At the r²SCAN level, the (100) surface of Ni5Ga2Sb (I4/mmm) (9.3 Å film) shows an E_vac − EF of 4.73 eV.
At the MACE-MPA-0 (machine-learned potential) level, Cl substituting for N in MnN (Fm-3m) (1 in 16) (remark: not the ground state) shows an energy of substitution of 2.12 eV.
According to SCAN, rhombohedral LiMnCl3 (R-3) has a theoretical band gap of 3.19 eV.
According to HSE06, tetragonal Ir4Cu (I4/m) has a theoretical band gap of 0.00 eV.
At the PBEsol level, the point defect Au_Cd in NaCl-type cadmium selenide (substituted fraction x = 1/16) shows an energy of substitution of 1.04 eV.
At the r²SCAN level, the point defect As_Se (4-fold site) in orthorhombic CuBiSe2 (Pnma) (substituted fraction x = 1/16) shows an energy of substitution of 1.04 eV.
According to LAK, tetragonal ZrVMoGa4 (I-4m2) (remark: doubtful: it includes the strain energy of another functional's geometry) has an energy of mixing ΔE_mix (reference states: ZrV2Ga4 and ZrMo2Ga4, both in space group I4/mmm) of -13.35 meV atom⁻¹.
According to PBEsol, monoclinic SnGe11 (Pm) has a density of states within about 0.4 eV of the Fermi energy of 0.073 states/eV per atom.